r2SCAN on HSE06 geometries predicts that a titanium–oxygen defect pair (Ti_In–O_i) in c-indium oxide (charge state 0, total spin 1/2, In site with CN = 6 (avg. In–O 2.19 Å), point group ≈ C1) (remark: this charge is never the stable one) has a total indium spin population of -0.01 electrons, a total oxygen spin population of 1.05 electrons and a total titanium spin population of -0.04 electrons.